Simulation summary

According to SevenNet-l3i5 (machine-learned potential), a sheet of SeTeV (+1% biaxial strain in its plane) has a strain-induced change in total energy of 1.886 meV atom⁻¹ and a mean normal membrane stress (tension positive) of 0.856 N/m. According to r2SCAN, CNbTa in P3m1, #156 (+3% biaxial strain in the (11-20) plane) (remark: doubtful: it includes the strain energy of another functional's geometry) has a strain-induced change in total energy of 21.61 meV atom⁻¹. According to PET-OMat-S (machine-learned potential), Fe2Mn2Ni3Pd in P4mm, #99 (+1.5% uniaxial strain along [001], other dimensions held) has a strain-induced change in total energy of 1.937 meV atom⁻¹ and a σ_uniaxial (tensile > 0) of 3.250 GPa. According to r2SCAN, rock-salt cesium bromide (-4.5% biaxial strain in the (001) plane, other dimensions held) has a strain-induced change in total energy of 25.57 meV atom⁻¹ and a mean in-plane stress σ_∥ (positive = tensile) of -2.115 GPa. According to r2SCAN+rVV10, α-tin monoxide (-1.5% biaxial strain in the (001) plane) (remark: doubtful: it includes the strain energy of another functional's geometry) has a strain-induced change in total energy of -4.345 meV atom⁻¹. According to PET-OMat-S (machine-learned potential), Pt3NiSi4 in Pm (-1% biaxial strain in the (010) plane) has a strain-induced change in total energy of 1.813 meV atom⁻¹ and a mean in-plane stress σ_∥ (positive = tensile) of -2.023 GPa. At the SevenNet-0 (machine-learned potential) level, magnetite (iron(II,III) oxide) (+1.2% biaxial strain in the (001) plane) (remark: not the ground state) shows a strain-induced change in total energy of 1.223 meV atom⁻¹ and a mean in-plane stress σ_∥ (positive = tensile) of 1.468 GPa. At the rev-vdW-DF2 level, BiGeSbTe4 in R3m, #160 (+2% biaxial strain in the (0001) plane) shows a strain-induced change in total energy of 5.095 meV atom⁻¹ and a mean in-plane stress σ_∥ (positive = tensile) of 1.271 GPa.